Crystal	Symmetry	Case	Method	Remark	Result	measured
Sm₂RuOs₃	P6₃/mmc	-	r²SCAN	-	crystal elongation from the Wulff construction 1; Wulff shape flatness 1.096; dominant facet family's share of the equilibrium crystal shape (ECS) area 32 %; Wulff-shape surface energy Σγ_hkl A_hkl/ΣA_hkl 2.01 J m-2; ECS sphericity 0.97	-
V₂Au₄C	P-3m1	no spin	r²SCAN	-	calculated Eg 0.0 eV	-
Dy₂Nb₃Si₄	Pnma	-	r²SCAN	-	ρ_calc 7.34 g cm⁻³; formation energy with respect to competing phases -76 meV per atom; density of states at the Fermi level 0.33 per eV per atom	-
Hg₂TeS	R3m	-	HSE	-	calculated Eg 0.0 eV	-
BaHf4N6	Cmcm	-	r²SCAN	-	ρ_calc 10.42 g cm⁻³; formation energy with respect to competing phases 16 meV per atom; E_coh per atom 6.86 eV atom⁻¹	-
rocksalt magnesium telluride	-	-	r2SCAN+rVV10	-	formation energy -1.0 eV atom⁻¹	MgTe (wurtzite, P63mc): formation enthalpy = -1.085 eV/atom (298 K)
Ho₃GaSe₂	Immm	neutral selenium vacancy (V_{Se}), Se-rich	r²SCAN	-	ΔEf 5.0 eV	-
NiV₁₅Si₈O₅₆	R3	-	HSEsol	the magnetic order is undecided	magnetization M 0.1 Bohr magnetons per atom	-
La₃SnN₂	Pmmn	-	r2SCAN, harmonic	-	lowest zone-centre optical mode frequency calculated with r2SCAN (negative if imaginary) 49 cm^-1; r2SCAN wavenumber of the highest optical mode at Γ excluding the non-analytical term 490 cm^-1; r2SCAN minimum phonon frequency ω_min over cell-doubling modes (< 0 if imaginary) 24 cm^-1; r2SCAN imaginary soft-mode frequency (most negative value, 0 if none) 0 cm^-1; highest phonon frequency calculated with r2SCAN 493 cm^-1; mean vibrational frequency from the r²SCAN functional 192 cm^-1	-
Heusler Ni₂NbGa	-	-	r2SCAN+rVV10	-	shear modulus of elasticity 51 GPa; tensile modulus 141 GPa	-
CaY₂S₄	Pnma	-	DD-r2SCANH with spin-orbit coupling	-	DD-r²SCANH direct–fundamental gap difference Eg,dir − Eg 0.00 eV	-
GaIr2O6	P321	-	r²SCAN	the magnetic order is undecided	magnetization M 0.0 Bohr magnetons per atom	-